First-principles data

β-Ga$_{2}$O$_{3}$, aluminum–zinc complex (Al$_{Ga}$–Zn$_{Ga}$), charge +1, spin 1, on the Ga site with 4 O at a mean 1.84 Å and the Ga site with 6 O at a mean 2.00 Å, about C1 symmetry, nucleus: Ga with 4 O at 1.81 to 1.91 Å, 4.82 Å from the atom with the most spin | r2SCAN on HSE06 geometries (remark: the isotropic part lacks core polarization; in a test radical the isotropic part was over 25% off the all-electron value) | A$_{iso}$(⁶⁹Ga) -31.8 MHz | ⁶⁹Ga anisotropic hyperfine parameter b (A∥ = a + 2b) 0.51 MHz
SiCl$_{4}$* dissociating into SiCl$_{3}$* and Cl* on Ru/Si-terminated RuSi (CsCl type) (110) precovered with 6.2 CO per square nanometre, 0.97 nm² cell | rev-vdW-DF2 (remark: this method missed its lab check on clean surfaces' barriers; DFT didn't follow the whole path; the clean surface's value is doubtful) | change in apparent activation energy relative to the clean surface, both measured from the gas phase 0.46 eV
gaseous BCl3(NMe3), name: trichloro(trimethylamine)boron | binary-encounter-Bethe (BEB) theory on G0W0 levels//ωB97X-D3(BJ) (remark: this method missed its lab check) | peak electron-impact TICS 23.5 Å²
adsorbate-free Si(001)-(2x1), band of the As-H stretch of AsH2 bonded to Si (the higher in wavenumber of 2 such; one mode per cell) at the reacting site after the step AsH3(g) → AsH2* + H* (at the two atoms of one dimer (bare Si and bare C)), 2.4 nm² cell | DFT (PBEsol) (remark: not checked against measurements; the product may have lower forms; rough, from few k-points) | IR band intensity per simulation cell (sum over both field directions parallel to the surface) 27 km/mol
N adatom on a freestanding GaSe monolayer | hybrid DFT (HSE06) (remark: the same atoms are lower as another defect; such sites, shapes and spins missed their lab check) | net spin polarization N_↑ − N_↓ in the +1 charge state 2 μ_B | d$_{NN}$(N–Se), q = +1 1.70 Å | Bader charge of the N atom in charge state +1 -0.94 e | net spin polarization N_↑ − N_↓ in the 0 charge state 1 μ_B | d$_{NN}$(N–Se), q = 0 1.78 Å | Δz of N above the outermost atomic plane (q = 0) 0.27 Å
SiO$_{2}$ film on (1$\bar{1}$00)-oriented 4H-SiC, Si atom (bonded to 3 C at 1.87 to 1.99 Å; 1.9 Å from the defect's centre; 1.8 Å into the 4H-SiC from the interface) at a C vacancy (charge 0; 3.7 Å into the 4H-SiC from the interface) in a stack | r2SCAN ΔSCF on HSE06 geometries (remark: atoms' shifts narrowly missed their lab check; one small model of the interface; the frozen core made Si's shifts 12% too large in test molecules) | ΔE$_{B}$(Si 2p) relative to the same atom in the defect-free system -0.65 eV
amorphous In-Zn mixed oxide with a molar In-to-Zn ratio of 5:1, O atom (bonded to 3 In; 3.87 Å from the defect) at an O vacancy (charge +2; the missing O was bonded to 3 In; nearest metals In at 2.1 Å, In at 2.1 Å, In at 2.7 Å, Zn at 3.0 Å and In at 3.8 Å) | DFT (r2SCAN) (remark: not checked against measurements; a learned potential made the glass; without the cell's charged background, about 0.2 eV higher per unit of positive charge; with the core hole its sign may differ) | initial-state O 1s core-level binding energy shift relative to the O average in the defect-free film -0.62 eV | initial-state contribution to the O 1s binding energy shift, referenced to the same atom with no defect present -0.10 eV
Ga$_{3}$AlP$_{4}$ (P$\bar{4}$3m), interstitial manganese atom (Mn$_{i}$), an ordered alloy | hybrid DFT (HSE06) | minimum Mn–P interatomic distance in charge state +2 2.41 Å | minimum Mn–P interatomic distance in charge state +1 2.39 Å | minimum Mn–P interatomic distance in charge state 0 2.39 Å
clean GaSb(110) surface, etch step *SbH + HF(g) → F (on 1 Ga) + *SbH-H (HF splitting its H-F bond; once the site has reacted with 1 HF), 1.58 nm² cell | transition-state theory on RPBE//r2SCAN+rVV10 (remark: not checked against measurements) | decadic logarithm of the barrier-crossing frequency per vacant site in s⁻¹ from the gas at 1 Torr and 25 °C -5.3 | decadic logarithm of the barrier-crossing frequency per vacant site in s⁻¹ from the gas at 1 Torr and 250 °C -1.8 | decadic logarithm of the barrier-crossing frequency per vacant site in s⁻¹ from the gas at 1 Torr and 600 °C 0.2 | log10(k/s⁻¹) for barrier crossing from the adsorbed state at 25 °C 1.3 | log10(k/s⁻¹) for barrier crossing from the adsorbed state at 250 °C 6.4
reaction Ni(tmeda)(C2H4)Cl* → Ni(tmeda)Cl* + C2H4* on Al-terminated Ni2Al3(10-11), tmeda: tetramethylethylenediamine | r2SCAN+rVV10//rev-vdW-DF2 (remark: the same calculation in rev-vdW-DF2 missed its lab check; the saddle has no imaginary mode on a rigid slab) | E$_{a}$ from the adsorbed reactant 0.03 eV
hexagonal La$_{2}$O$_{3}$ (P$\bar{3}$m1), germanium–germanium complex (Ge$_{La}$–Ge$_{La}$), charge +1, spin 1/2, about C1 symmetry, nucleus: O with 1 Ge at 1.79 Å and 2 La at 2.44 to 2.45 Å, 2.74 Å from the atom with the most spin | r2SCAN on HSE06 geometries (remark: this charge is never the stable one) | ¹⁷O NQCC -4.31 MHz | Voronoi spin population of the atom 0.056 electrons
monoclinic ZrO2 (P21/c), Mg on Zr's site next to a vacancy of O, charge -1, spin 1/2, on the O site with 3 Zr at a mean 2.09 Å, about C1 symmetry, nucleus: O with 4 Zr at 2.12 to 2.27 Å, 4.95 Å from the atom with the most spin | DD-PBE0 on HSE06 geometries (remark: the sign means little, as η is near 1) | ¹⁷O NQCC -0.72 MHz
rhombohedral LaAlO3 (R-3c), Ca on La's site next to Mg on Al's site, in its lowest form at each charge | DFT (r2SCAN) (remark: the pair may not be bound; one charge would lose its carrier to a band; not checked against measurements) | (0/2-) level relative to the valence band maximum -0.14 eV
HfSiO4 (I41/amd), La on Hf's site, charge 0, spin 1/2, about C1 symmetry, nucleus: O with 1 Si at 1.66 Å and 2 Hf at 2.18 to 2.29 Å, 2.25 Å from the atom with the most spin | PBEsol on HSE06 geometries (remark: the defect's images may have set the spin's place) | isotropic part of the ¹⁷O hyperfine tensor -33.5 MHz | A$_{dip}$(¹⁷O) (A∥ = A$_{iso}$ + 2A_dip) -48.0 MHz | ¹⁷O NQCC 3.37 MHz | Voronoi spin population of the atom 0.301 electrons
AlSb (F-43m), Mo on Al's site, charge +1, 2 unpaired electrons, no free-carrier scattering, 1e20 defects/cm³ | PBEsol (partly with r2SCAN force constants) + T-matrix and Boltzmann transport (remark: the same calculation in r2SCAN missed its lab check on dopants that give free carriers; the defect's scattering is probably a little low; leaves out scattering by the defect's spin or reorientation) | lattice thermal conductivity (LTC) at T = 200 K 30.0 W/m-K | lattice thermal conductivity (LTC) at T = 400 K 16.9 W/m-K | lattice thermal conductivity (LTC) at T = 600 K 11.7 W/m-K
amorphous In-Ga mixed oxide with a molar In-to-Ga ratio of 2:1, In atom (with a share of the trapped electrons; neighbours O at 2.18, 2.24, 2.25 and 2.36 Å; nearest metal In at 3.08 Å; 1.6 Å from the defect) at an O vacancy holding one H (charge -1; as H on metal; the missing O was bonded to 2 In and 2 Ga; nearest metals In at 1.6 Å, In at 2.0 Å, Ga at 2.2 Å, Ga at 3.0 Å and Ga at 3.3 Å) | DFT (r2SCAN) (remark: not checked against measurements; a learned potential made the glass; it may ionize in a larger cell; metals trap two of the electrons, and in HSE06 such forms are almost never as stable as charge +1; includes a lasting rearrangement of the glass; without the cell's charged background, about 0.2 eV higher per unit of positive charge; with the core hole its sign may differ) | initial-state In 1s core-level binding energy shift relative to the In average in the defect-free film 0.03 eV | initial-state contribution to the In 1s binding energy shift, referenced to the same atom with no defect present 0.12 eV